Calculated properties

crystal  space group  system  method  remark  result
Gd-doped polar orthorhombic HfO$_2$ (Pca2₁) with Gd on 12.5% of cation sites and charge-compensating vacancies on 3.12% of O sites  -  (001) film, in-plane biaxial strain +2%, a single quasi-random Hf$_{28}$Gd$_4$O$_{62}$ configuration  HSE06 on r2SCAN+rVV10 geometries  not checked against measurements; 4f levels left out  computed band gap (counting any defect levels) 5.4 eV
amorphous-phase InGaZnO$_4$  -  Ga atom (with a share of the trapped electrons; neighbours O at 1.90, 1.93 and 1.94 Å; nearest metal Zn at 2.49 Å; 3.8 Å from the defect) at an O vacancy (charge 0; the missing O was bonded to 2 Ga and 1 Zn; nearest metals Ga at 2.3 Å, Zn at 2.7 Å, Ga at 3.1 Å, Ga at 3.2 Å and Zn at 3.5 Å)  DFT-r2SCAN  such values missed their lab check; a learned potential made the glass; includes a lasting rearrangement of the glass  ⁷¹Ga quadrupole coupling constant (C_Q) -24.3 MHz; η (EFG) 0.23
CH$_3$ on mono-Cl-terminated Si(100)-(2×1), both dimer atoms carrying one Cl each  -  non-dissociative adsorption, θ = 0.85 nm⁻²  ωB97M-V//r2SCAN+rVV10  not checked against measurements; a bond of the surface opens  adsorption energy E$_{ads}$ (negative = exothermic) -0.87 eV
SiO2 on Si(001) (model 3)  -  interstitial H (charge +1; 4.8 Å into the amorphous SiO2 from the interface; nearest its centre are H at 0.0 Å, O at 1.1 Å and O at 1.4 Å) in a stack  PBEsol on HSE06 geometries  atoms' shifts narrowly missed their lab check; one small model of the interface  initial-state Si 2p binding energy shift due to the defect, for a single atom 2.5 Å from the defect centre 1.13 eV; initial-state O 1s binding energy shift due to the defect, for a single atom 2.7 Å from the defect centre 1.10 eV; initial-state O 1s binding energy shift due to the defect, for a single atom 2.8 Å from the defect centre 0.96 eV; initial-state O 1s binding energy shift due to the defect, for a single atom 3.0 Å from the defect centre 0.82 eV; initial-state Si 2p binding energy shift due to the defect, for a single atom 3.1 Å from the defect centre 0.85 eV; initial-state O 1s binding energy shift due to the defect, for a single atom 3.2 Å from the defect centre 1.03 eV
freestanding (100)-oriented tetragonal HfO$_2$ (P42/nmc) thin film with a thickness of 16 cation layers  -  indexed with a = 3.6 Å, b = 3.6 Å, c = 5.2 Å, no adsorbates  r2SCAN+rVV10  this method missed its lab check  interlayer relaxation between cation layers 7 and 8 relative to the bulk (numbered from the surface, averaged over both faces) -5.7 %; interlayer relaxation between cation layers 8 and 9 relative to the bulk (numbered from the surface, averaged over both faces) 5.3 %
Ru growth on Ru(0001) by thermal ALD with sequential pulses of Ru(DMPD)(EtCp) (DER) and O$_2$  -  doses: 10 Pa for 2 s then 100 Pa for 10 s, with 5 s purges, dmpd: 2,4-dimethylpentadienyl  a mean-field microkinetic model on optB88-vdW//rev-vdW-DF2 (worse than guessing on published processes)  this model missed its lab check; the model has no sink for the precursor's carbon, so any that stays limits growth; self-limited growth, with solid RuO2 favoured  net Ru GPC at 300 °C 1.3 atoms/nm²
a free-standing (210) film of 7 cation layers cut from antipolar orthorhombic (Pbca) ZrO2  -  indexed on a 10.1 × 5.3 × 5.1 Å cell, bare  r2SCAN+rVV10  not checked against measurements  cation layer 1–2 spacing (numbering from the higher-E$_{vac}$ side) 1.836 Å; cation layer 2–3 spacing (numbering from the higher-E$_{vac}$ side) 1.684 Å; cation layer 3–4 spacing (numbering from the higher-E$_{vac}$ side) 2.047 Å; cation layer 4–5 spacing (numbering from the higher-E$_{vac}$ side) 1.528 Å; cation layer 5–6 spacing (numbering from the higher-E$_{vac}$ side) 2.223 Å; cation layer 6–7 spacing (numbering from the higher-E$_{vac}$ side) 1.303 Å
SiH3(NiPr2) adsorbed on amorphous SiO2 with 4.1 OH per nm²  -  coverage 0.69 per nm², intact  r2SCAN+rVV10  one small patch, and a learned potential made the glass; the surface is metastable, as it has a lower form; at best metastable, as a reacted form is lower in r2SCAN+rVV10  shortest donor-H-to-acceptor distance in O-H···N hydrogen bonds from the surface 1.70 Å; largest change in silicon-nitrogen bond length on adsorption 0.047 Å; largest change in carbon-nitrogen bond length on adsorption 0.029 Å; largest change in silicon-hydrogen bond length on adsorption -0.016 Å
the aqueous conversion of C10H14N2O8²⁻ (singlet, protonated at amine N ×2) to C10H14N2O8²⁻ (singlet, closed by a hydrogen bond from an acidic OH to another of its oxygens, protonated at amine N and carboxyl O)  -  ligand, in any protonation state: ethylenediaminetetraacetate  r2SCAN-D4/SMD//B3LYP-D4 with no outer waters  not checked against measurements  standard free energy change ΔG° at 25 °C 11.9 kJ/mol
(-4 -3 5)/(-1 0 1) asymmetric boundary (misorientation angle 37°) in CuAl$_2$ (θ)  -  -  DFT-r2SCAN  a lower structure may exist  radius of the largest sphere containing no nuclei 2.18 Å
gaseous Ga(C14H28NSi3)(Et)2 (C14H28NSi3 has SMILES C[Si](C)(C)[C-]([Si](C)(C)C)[Si](C)(C)c1ccccn1)  -  from the crystal with space group P-1, 2 formula units per primitive cell, hypothetical packing copied from the Al analogue  rev-vdW-DF2  -  molecular dipole moment 5.00 D; average gallium–nitrogen bond length 2.118 Å; average gallium–carbon bond length 2.035 Å
amorphous Si3N4 with 4.3 NH2 and 4.3 NH per nm²  -  reaction N-H* + Mo(NtBu)2(NMe2)2 → N-Mo(NtBu)2(NMe2)* + HNMe2 (Mo(NtBu)2(NMe2)2 = bis(tert-butylimido)bis(dimethylamido)molybdenum) at a full inhibitor layer of acetylacetone (enol) (bound by Hacac + NH2* → C5H7O2* + NH3; 3.4 per nm²), less one molecule per cell,, 1.16 nm² cell  HSE06-D3(BJ)//r2SCAN+rVV10  not checked against measurements; its edge-sharing tetrahedra may be unusually reactive; one patch of a glass that a learned potential made; the slab has a lower form  energy of the adsorbed products relative to the separated reactants 2.03 eV; overall reaction energy, separated reactants to separated products 1.50 eV
β-Ga2O3  C2/m  vacancy on Ga's site, octahedral Ga site, charge -3, no free-carrier scattering, 1e20 defects/cm³  HSE06 (partly with r2SCAN force constants) + T-matrix and Boltzmann transport  the same calculation in r2SCAN missed its lab check on dopants that give free carriers; the defect's scattering is probably a little low; the longest shear waves are probably too slow; a lower structure may have been missed; this charge state may not be the stable one  mean defect scattering rate of 1 THz phonons 1.2 ns⁻¹
bare (110) face of molybdenum  -  reaction Mo(PhEt)2 → C16H19Mo* + H* (by C-H scission; Mo(PhEt)2 = bis(ethylbenzene)molybdenum) at a full inhibitor layer of acetylacetone (enol) (bound by Hacac → C5H7O2* + ½ H2; 3.3 per nm²), less one molecule per cell,, simulation cell cross-section 1.54 nm²  r2SCAN+rVV10  not checked against measurements  transition-state energy referenced to the reactants at infinite separation 0.01 eV; E$_a$ from the adsorbed state 0.95 eV; shift of the transition-state energy by the inhibitor, inhibited less uninhibited surface, each at its best site 3.54 eV; energy of the adsorbed products relative to the separated reactants -1.31 eV
antipolar orthorhombic (Pbca) Hf0.5Zr0.5O2 with Pb on 9.38% of the cation sites and compensating vacancies on 4.69% of the O sites  -  stress-free, one quasi-random Zr15Hf14Pb3O61 cell  HSE06 on r2SCAN+rVV10 geometries  not checked against measurements  ΔE vs. Pca2_1 -3.5 meV per formula unit
rutile TiO$_2$  -  aluminum substituting for titanium, charge 0, spin 1/2, about C1 symmetry, nucleus: Al with 6 O at 1.87 to 1.95 Å, part of the defect, 1.95 Å from the atom with the most spin  PBEsol on HSE06 geometries  the isotropic part lacks core polarization  isotropic component of the aluminum-27 hyperfine interaction -15.8 MHz; ²⁷Al dipolar hyperfine coupling b (A$_∥$ = a$_{iso}$ + 2b) 0.66 MHz
isolated Br⁰–Xe⁰ atom pair  -  lowest-lying state found, central collision (b = 0), energy in the centre-of-mass frame  scalar-relativistic Hartree-Fock  not checked against measurements  distance of closest approach at 1 eV 2.697 Å; distance of closest approach at 3 eV 2.327 Å; distance of closest approach at 10 eV 1.941 Å; distance of closest approach at 30 eV 1.594 Å; distance of closest approach at 100 eV 1.246 Å; distance of closest approach at 300 eV 0.950 Å
electron-attachment-induced fragmentation of vapor-phase OsOCl$_3$ into OsCl$_3$⁻ and neutral O  -  -  B2GP-PLYP-D3(BJ)//ωB97X-D3(BJ)  not checked against measurements  thermodynamic threshold (T = 0 K) 2.53 eV
beta-SiC  -  iron interstitial, in the most stable geometry along its diffusion pathway  DFT-PBEsol  not checked against measurements  relaxation volume in charge state 0 8.9 Å^3
amorphous In-Zn oxide (In:Zn = 1:1)  -  random atom, defect-free  LAK ΔSCF on r2SCAN geometries  not checked against measurements; a learned potential made the glass  average In 3d binding energy shift of 8 sites with respect to the In average in the defect-free film 0.18 eV; In 3d core-level binding energy shift relative to the In average in the defect-free film (minimum over 8 sites) -0.23 eV; XPS binding-energy shift of In 3d from the indium average in the defect-free film (highest value among 8 sites) 0.64 eV; In 3d XPS BE shift variability between sites (1 SD, n = 8) 0.31 eV; average In 3d chemical shift for indium bonded to 5 O (3 sites, relative to the mean indium binding energy in the defect-free film) 0.13 eV; average In 3d chemical shift for indium bonded to 6 O (5 sites, relative to the mean indium binding energy in the defect-free film) 0.21 eV
Sb-doped 3C-SiC (F-43m) with 3.7% of the C sites substituted (1.8×10²¹ cm⁻³)  -  neutral dopants in a periodic supercell, undoped r2SCAN lattice parameters, without SOC  TASK on r2SCAN geometries  not checked against measurements  Fermi level referenced to the CBM in the charged, jellium-compensated undoped cell with as many conduction electrons 0.766 eV
bare cubic TaN(100), distorted  -  C atom (in C3H10NSi; bonded to 3 H and Si; one of 2 alike) of reacted SiMe3(NHSiMe3) (split into C3H10NSi (on Ta) and C3H9Si (on Ta)), coverage 0.65 per nm²  r2SCAN on r2SCAN+rVV10 geometries  the thin slab distorts; the surface is metastable, as it has a lower form; other products may be lower  Bader charge on C in the ground state -0.72 e; difference between the highest and lowest initial-state C 1s shifts of like atoms 0.05 eV
Be  #194  γ-line for a rigid shift of 1/3[2-1-10] on the (0001) plane  LDA on r2SCAN geometries  not checked against measurements  unstable stacking fault energy γ$_{usf}$ with relaxation only normal to the slip plane 1663 mJ/m²
hydrogenated amorphous silicon carbonitride (SiCN:H) with 39% H (modelled as Si36N22C28H54)  -  reaction Si-N + H2 → Si-H + H-N of one molecule with one Si-N bond, at one 1.78 Å bond picked as typical, with the attacked Si bonded to 3 N and 1 C, and the leaving N to 3 Si at angles of 120° and 125° to the bond  r2SCAN+rVV10  the glass is a bond-switching model  ΔZPE of the pre-reaction complex (vs. free molecule + bare glass) 0.08 eV; zero-point energy correction to the reaction energy (relative to the free gas and the empty glass) 0.32 eV